| Compound | Space group | Case | Method | Bulk modulus B_0 [GPa] | experiment |
|---|---|---|---|---|---|
| AlCo3 | Pm-3m | - | PBE | 186 | - |
| Ru | Fm-3m, no. 225 | P = 4 GPa | EAM (force field) | 164 | Ru (P63/mmc) at ambient pressure: bulk modulus 320.8 GPa (298 K, isothermal) |
| PbSi₆Sn | P-42m, no. 111 | - | MACE-MPA-0 (machine-learned potential) | 65 | - |
| PbSSeSn | R3m, no. 160 | - | PET-OMAD-S (machine-learned potential) | 53 | - |
| I₂Mg | P4₂/nmc, no. 137 | - | rVV10 | 15 | - |
| rutile SnO2 | P42/mnm | - | rigid-ion Morse (force field) | 214 | bulk modulus 218 GPa (cassiterite, isothermal) |
| Ti2NbN3 | C2/m | - | LDA | 328 | - |
| tetragonal WSi2 | I4/mmm | - | PET-OMat-S (machine-learned potential) | 216 | bulk modulus 222 GPa |
| wurtzite BeSe | - | - | PBEsol | 79 | BeSe (zincblende, F-43m): bulk modulus 92 GPa |
| As₅Nb₆P | C2, no. 5 | - | PET-OMAD-S (machine-learned potential) | 160 | - |
| HfMoN₂ | P-6m2, no. 187 | - | PET-OMAD-S (machine-learned potential) | 240 | - |
| α-CsSnI3 | Pm-3m | - | PET-MAD-S 1.6+D3(BJ) (machine-learned potential) | 16 | - |
| OSZr | P2₁3, no. 198 | - | PBE | 132 | - |
| O₆Sb₂Sn | R3, no. 146 | - | SevenNet-l3i5 (machine-learned potential) | 39 | - |
| Cu₃NbS₂Te₂ | Cmm2, no. 35 | - | PBEsol | 42 | - |
| Si₂TaZr | Pmc2₁, no. 26 | - | PET-OMat-S (machine-learned potential) | 167 | - |